Computed values

the reaction Rh(acac)3* → Rh(CH3C(O)CHC(CH2)O)(acac)2* + H* on Rh(111) precovered with 3.8 NH per nm², 1.57 nm² cell, acac: acetylacetonate | harmonic transition-state theory on r2SCAN+rVV10//rev-vdW-DF2 (remark: the same calculation in rev-vdW-DF2 missed its lab check on clean surfaces' barriers; any barrier to entering the layer is left out; the slab's lower magnetic state isn't used; may be too fast, as any rise to the separated fragments isn't counted) | log10 of the reactive sticking coefficient at 300 °C, neglecting site blocking by the layer 0.0
NH₃* dissociation to NH₂* + H* on Br/Mo(110) with 6.2 Br atoms/nm², A = 1.12 nm² | harmonic transition-state theory on RPBE//rev-vdW-DF2 (remark: any barrier to entering the layer is left out) | log10 of the reactive sticking coefficient at 300 °C, neglecting site blocking by the layer -7.9
the reaction N2H4* → NH2NH* + H* on Ru(0001) precovered with 1.9 acac per nm², 1.59 nm² cell, acac: acetylacetonate | harmonic transition-state theory on RPBE//rev-vdW-DF2 (remark: the barrier may be far too high, as the path may not begin at the reactant's lowest pose; any barrier to entering the layer is left out) | log10 of the reactive sticking coefficient at 300 °C, neglecting site blocking by the layer -7.5